First-principles data

With CCSD(T)//ωB97X-D3(BJ), we obtain for the protonolysis reaction Nb(CH3)3Cl2(g) + HCl(g) → Nb(CH3)2Cl3(g) + CH4(g) (remark: the same calculation in ωB97M-V missed its lab check on activation energies; its basis overbinds saddles with such heavy atoms, so the barrier is probably too low) an enthalpy of the singlet transition state relative to the separated reactants at 298 K of 36.0 kJ/mol.

With r2SCAN, we obtain for an O atom (bonded to 4 In; 3.63 Å from the defect) at interstitial H (charge -1; as a hydroxyl; nearest metals In at 2.5 Å, Zn at 2.6 Å, In at 2.7 Å, In at 2.7 Å and In at 3.0 Å) in amorphous indium gallium zinc oxide with an atomic ratio of In:Ga:Zn = 4:1:1 (remark: not checked against measurements; a learned potential made the glass; it may ionize in a larger cell; metals trap two of the electrons, and in HSE06 such forms are almost never as stable as charge +1; without the cell's charged background, about 0.2 eV higher per unit of positive charge; with the core hole its sign may differ) an O 1s XPS binding energy shift (initial-state approximation) referenced to the mean of all O sites in the defect-free film of -0.13 eV and an initial-state contribution to the O 1s binding energy shift, referenced to the same atom with no defect present of -0.16 eV.

Calculations on N_O in corundum (aluminium oxide) (charge +2, spin 1/2, about C1 symmetry, nucleus: O with 4 Al at 1.88 to 2.08 Å, 2.52 Å from the atom with the most spin) with DD-PBE0 on HSE06 geometries yield an isotropic part of the ¹⁷O hyperfine tensor of -7.83 MHz, a ¹⁷O anisotropic HFCC A_aniso (A∥ = A_iso + 2A_aniso) of -7.72 MHz, a ¹⁷O quadrupolar coupling constant C_Q of 2.32 MHz and a net spin within the atom's Voronoi cell of 0.043 electrons.

With transition-state theory on r2SCAN+rVV10, we obtain for the reaction [C4H12NSi]* + Zr(NMe2)4 → NMe2* + [C4H12NSi]Zr(NMe2)3* (Zr(NMe2)4 = tetrakis(dimethylamido)zirconium) at a full inhibitor layer of bis(dimethylamino)dimethylsilane (bound by SiMe2(NMe2)2 → SiC4H12N* + C2H6N*; 1.1 per nm²) on clean (100) surface of TiN (1.78 nm² supercell, gas pressure 10 Pa) (remark: not checked against measurements; a higher saddle may lie on the way; from a constrained structure, not a true saddle; other bonds change too; the product can fall back, so it assumes a further step that takes 1 s; with estimated vibrations) a base-10 logarithm of the per-site net rate in s⁻¹ at 150 °C, assuming no competing reactions of -30.8, a base-10 logarithm of the per-site net rate in s⁻¹ at 250 °C, assuming no competing reactions of -27.4 and a base-10 logarithm of the per-site net rate in s⁻¹ at 350 °C, assuming no competing reactions of -26.2.

With RPBE//rev-vdW-DF2, we obtain for the reaction HCOOH* → CHOH* + O* on Mo(110) precovered with 10.7 F per nm² (1.12 nm² cell) (remark: the layer has a lower arrangement that the search missed; the layer rearranges into a higher form than its reference, and a lower one may exist; the barrier may be far too high, as the top wasn't joined to the reactant; any barrier to entering the layer is left out; no saddle, as the path falls straight to the products) a barrier along the proposed path, relative to the gas-phase reactant of 0.07 eV.

With HSE06 ΔSCF on r2SCAN geometries, we obtain for N_i in monoclinic zirconium oxide (charge +3, atom: Zr with 7 O at 2.00 to 2.34 Å and 1 N at 2.70 Å, 2.7 Å from the defect) (remark: such values missed their lab check, which had only other elements) a ΔBE(Zr 3d) vs. defect-free bulk of 0.92 eV.

Calculations on the reaction AlH2Cl* → AlH2* + Cl* on W(110) with RPBE//rev-vdW-DF2 (remark: the barrier may be far too high, as the path may not begin at the reactant's lowest pose) yield an E_a from the adsorbed reactant of 1.02 eV and a transition-state energy referenced to the vapour-phase reactant of -1.87 eV.

With r2SCAN, we obtain for a Zn atom (bonded to 4 O; 3.66 Å from the defect) at an O vacancy holding two H (charge +2; as one H on metal and a hydroxyl; the missing O was bonded to 1 In and 3 Zn; nearest metals Zn at 1.9 Å, Zn at 1.9 Å, In at 2.4 Å, Zn at 2.5 Å and Zn at 3.0 Å) in amorphous In-Zn oxide (In:Zn = 1:3) (remark: not checked against measurements; a learned potential made the glass; without the cell's charged background, about 0.2 eV higher per unit of positive charge; with the core hole its sign may differ) a Zn 1s XPS binding energy shift (initial-state approximation) referenced to the mean of all Zn sites in the defect-free film of -0.26 eV and an initial-state contribution to the Zn 1s binding energy shift, referenced to the same atom with no defect present of -0.02 eV.

With r2SCAN-D4//ωB97X-D3(BJ), we obtain for the gas-phase dissociative ionization e⁻ + SiBr(NMe2)2 → SiBr(NMe2)⁺ + NMe2 + 2 e⁻ (remark: not checked against measurements) an E_th (thermochemical, 0 K) of 10.18 eV.

Calculations on the shifted antiphase boundary on (110) in InSb in F-43m (after sliding sideways from the ideal structure, repeated every 30 Å) with HSE06 on r2SCAN geometries (remark: not checked against measurements; the cell has little or no gap) yield a calculated reference band gap, defect-free bulk of 0.250 eV.

With DD-r2SCAN, we obtain for the (F_O + H_i) complex in alpha-quartz silicon dioxide (lowest formation energy configuration for each q) (remark: not checked against measurements) a V_rel (q = 0) of 27.3 Å3, a dE_f/dε for biaxial strain in the (001) plane, tension positive, q = 0 of -119 meV/%, a dE_f/dε for uniaxial stress ∥ [100] (ε > 0 in tension, q = 0, min. over orientations) of -73 meV/% and a highest slope of formation energy vs. tensile strain among defect orientations, uniaxial stress along [100], charge 0 of -22 meV/%.

With ωB97M-V/C-PCM//B3LYP-D4 with no outer waters, we obtain for the complexation reaction [NbCl5(H2O)] + Cl⁻ ⇌ [NbCl6]⁻ + H2O in aqueous solution (remark: the same calculation in ωB97M-V/SMD missed its lab check) a base-10 logarithm of the binding constant K at 25 °C of 7.5.

Calculations on the tetragonal (P42/nmc) phase of ZrO2 doped with La on 6.25% of cation sites, with 1.56% of the O sites vacant for charge compensation (zero external stress, random alloy modelled by one Zr30La2O63 SQS) with PBEsol (remark: the same calculation in r2SCAN+rVV10 missed its lab check) yield a relative energy with respect to the ferroelectric Pca2_1 phase of -0.4 meV per formula unit.

Calculations on an isolated pair of neutral H and Fe atoms (lowest electronic state found, relative to the separate atoms) with scalar-relativistic CCSD(T) (remark: not checked against measurements) yield an interatomic potential at 0.25 Å of 394.6 eV, an interatomic potential at 0.3 Å of 259.5 eV, an interatomic potential at 0.35 Å of 175.1 eV, an interatomic potential at 0.4 Å of 121.0 eV, an interatomic potential at 0.45 Å of 85.40 eV and an interatomic potential at 0.5 Å of 61.51 eV.

With PBE0-D3(BJ)/SMD//B3LYP-D4, we obtain for the aqueous cleavage of the Si-C bond of Si(OH)3-CH2Cl (a cluster model of a low-k film, as made or after a plasma) by acid hydrolysis with H3O⁺ (3 further explicit waters, etchant at 1 mol/L, direct path with no adduct) (remark: this method missed its lab check; probably too high, as the hydronium must stay beside the bond) a Gibbs free energy of the reactant complex relative to the separated reactants at 25 °C of 22.1 kJ/mol, a Gibbs energy of the transition state relative to the separated reactants (Si-O forms, Si-C breaks and 2 H transfers, 25 °C) of 194.3 kJ/mol and a ΔG_PC relative to isolated reactants (T = 25 °C) of -50.2 kJ/mol.

Calculations on Fe_Ga in gallium(III) nitride (GaN) (charge 0, spin 5/2, about C3v symmetry, nucleus: Ga with 4 N at 1.95 to 1.96 Å, 5.18 Å from the atom with the most spin) with r2SCAN on HSE06 geometries yield a nuclear quadrupole coupling constant (NQCC) of gallium-69 of 2.08 MHz and a net spin within the atom's Voronoi cell of 0.000 electrons.

Calculations on diffusion of interstitial B in hafnium dioxide (HfO2) in Pca21 (path: the lowest for long-range travel along one line, charge +3) with PBEsol (remark: a rival form or path lies close; not checked against measurements) yield a lowest eigenvalue of the saddle-point elastic dipole tensor relative to the orientation-averaged ground state (positive for lattice expansion) of -8.4 eV, an intermediate principal value of the saddle-point elastic dipole tensor relative to the orientation-averaged ground state (positive = expansive) of 1.1 eV and a max. principal value of the migration dipole tensor, transition state minus orientational average of the ground state (> 0 for expansion) of 5.3 eV.

Calculations on monoclinic (P21/c) ZrO2 with Y on 6.25% of cation sites and F on 3.12% of anion sites (zero external stress, random alloy modelled by one Zr30Y2O62F2 SQS) with PBEsol yield a mean static dielectric constant at fixed strain of 20.1, a lowest principal static κ at fixed strain of 16.7, an intermediate principal static dielectric constant at constant strain of 21.2 and a highest principal component of the static clamped-strain permittivity of 22.5.

Calculations on a surface Si atom (bonded to 3 Si, and to Al of the adsorbate; 0.3 Å below the adsorbate-free surface's top heavy atom) beside reacted AlMeCl2 (split into AlCl2 (on Si) and CH3 (on Si)) on bare Si(100) p(2×2) surface with tilted dimers (adsorbed at a surface density of 0.85 × 10¹⁴ per cm²) with r2SCAN ΔSCF on r2SCAN+rVV10 geometries (remark: its lab check passed, but had no case like this; other products may be lower) yield a Si 2p3/2 BE (vs. E_vac of the adsorbate-free surface, one-point calibration to experiment) of 104.36 eV, a XPS chemical shift of Si 2p3/2 from the substrate component of 0.11 eV, a Si 2p3/2 BE shift from the substrate line (initial-state part only) of 0.05 eV and a final-state (screening) contribution to the Si 2p3/2 binding energy shift from the substrate line of 0.06 eV.

With r2SCAN, we obtain for single-layer In2S3 with an α-In2Se3-type structure (ε_xx = ε_yy = -2%, geometry optimized from a polar structure, bottom metal CN = 4, top metal CN = 6) (remark: not checked against measurements; another form is lower than the polar one) a calculated band gap of 1.68 eV.

With harmonic transition-state theory on rev-vdW-DF2, we obtain for the dissociation of adsorbed CH3C(CH3)NH2 into adsorbed CH3C(CH3)NH and H on Rh(111) (remark: this method missed its lab check on barriers) a log10 k_fwd (s⁻¹) at 200 °C of 1.9, a log10 k_fwd (s⁻¹) at 300 °C of 3.8, a log10 k_fwd (s⁻¹) at 400 °C of 5.2 and a 300 °C reverse rate constant per site at unit coverages, log10(k/s⁻¹) of 2.0.

Calculations on CCHCCHCO* → CHCCHC* + CO* on Ru(0001) with r2SCAN+rVV10//rev-vdW-DF2 (remark: the same calculation in rev-vdW-DF2 missed its lab check) yield an E_a from the adsorbed reactant of 0.99 eV.

With r2SCAN molecular dynamics, we obtain for one impact of a neutral 14.3 eV Xe atom on bare Pt(111) (incident at 45° from the normal, on a line that passes 0.94 Å from Pt at the top and 1.90 Å from Pt at the top, slab at 0 K, depths below the host's highest atom, negative above it) (remark: one trajectory, not a mean) a distance from the impinging particle to its closest neighbor after 1.3 fs of simulation time of 4.44 Å, a distance from the impinging particle to its closest neighbor after 16.5 fs of simulation time of 3.83 Å, a distance from the impinging particle to its closest neighbor after 30.6 fs of simulation time of 3.30 Å, a distance from the impinging particle to its closest neighbor after 44.7 fs of simulation time of 2.81 Å, a distance from the impinging particle to its closest neighbor after 59 fs of simulation time of 2.42 Å and a distance from the impinging particle to its closest neighbor after 74 fs of simulation time of 2.23 Å.

With optB88-vdW//rev-vdW-DF2, we obtain for the fragmentation of surface-bound Al(N(CH3)2)Cl into AlCl and N(CH3)2 adsorbates on the aluminum-terminated (100) facet of RuAl (remark: this method puts whole depositions too far uphill) a surface reaction energy ΔE, each adsorbate in its own cell of 0.72 eV.

Calculations on an ordered monolayer of the thiol C11H24OS (R-SH → RS* + ½ H2, R = 11-hydroxyundecyl) on bare Co(0001) with optB88-vdW on rev-vdW-DF2 geometries (remark: this kind of calculation missed its lab check) yield a coverage Γ of lowest E per molecule (tested at 3.81, 4.76 and 5.44) of 5.44 molecules/nm².

Calculations on Al on In's site at the coherent twin boundary on (111) in InAs in F-43m (a rotation twin, charge 0) with r2SCAN (remark: not checked against measurements) yield an E_seg at the site nearest the fault plane, negative for binding of 0.014 eV, a ΔE_seg (most favorable site near the fault, negative = segregation favored) of -0.004 eV and a change in fault energy per 1% of sites, estimated for a dilute random solid solution of 0.0 mJ/m².

With LAK on r2SCAN geometries, we obtain for a Ga atom (bonded to 4 O; 2.96 Å from the defect) at an O vacancy holding one H (charge +1; as H on metal; the missing O was bonded to 2 In and 1 Zn; nearest metals Zn at 1.9 Å, In at 2.1 Å, In at 2.3 Å, Ga at 3.2 Å and Ga at 3.3 Å) in InGaZnO4 (amorphous, quench rate = 270 K/ps) (remark: such values missed their lab check; a learned potential made the glass) a ⁷¹Ga quadrupole coupling C_Q (eQV_zz/h) of -14.0 MHz.

With harmonic transition-state theory on optB88-vdW//rev-vdW-DF2, we obtain for cyclo[C(CH3)(SiCl3)CHCHCHCH](ad) → CH3C5H4(ad) + SiCl3(ad) on PtSi(011) (Si-terminated, axes b < a < c) (remark: the same calculation in rev-vdW-DF2 missed its lab check on barriers; further bonds break past the saddle) a log10 k_fwd (s⁻¹) at 200 °C of -5.6, a log10 k_fwd (s⁻¹) at 300 °C of -2.1, a log10 k_fwd (s⁻¹) at 400 °C of 0.4, a 300 °C reverse rate constant per site at unit coverages, log10(k/s⁻¹) of -8.7 and a base-10 logarithm of the reactive sticking coefficient at 300 °C of -5.9.

With HSE06, we obtain for K_i in hafnium zirconate (HfZrO4) in Pc (atomically ordered alloy, minimum-energy site along the migration pathway) (remark: a rival form or path lies close; not checked against measurements) a relaxation volume at charge +1, Fermi level at the top of the valence band of 19.3 Å3 and a relaxation volume (charge state +1, electron reservoir at the CBM) of 21.0 Å3.

With ωB97M-V//ωB97X-D3(BJ), we obtain for the gas-phase ligand exchange Ru(C2H5)Cp(CO)2 + AlH(CH3)2 → RuHCp(CO)2 + Al(C2H5)(CH3)2 an Eckart tunneling correction factor for the highest transition state at 100 °C of 1.1, an Eckart tunneling correction factor for the highest transition state at 200 °C of 1.1, an Eckart tunneling correction factor for the highest transition state at 300 °C of 1 and an Eckart tunneling correction factor for the highest transition state at 400 °C of 1.

With LAK on r2SCAN geometries, we obtain for an O atom (bonded to 2 Ga and 2 Zn at 1.83 to 2.49 Å) in amorphous In-Ga-Zn oxide (In:Ga:Zn = 5:1:6) (defect-free, quenched sample 3) (remark: such values missed their lab check; a learned potential made the glass) a ¹⁷O quadrupole coupling constant (C_Q) of 4.47 MHz.

Calculations on the reaction Ta((CH3)3CN)(N(CH3)2)2(NH3)* → Ta((CH3)3CN)(N(CH3)2)2* + NH3* on N-terminated ε-TaN(10-11) with optB88-vdW//rev-vdW-DF2 (remark: the same calculation in rev-vdW-DF2 missed its lab check) yield an E_a from the adsorbed reactant of 0.40 eV.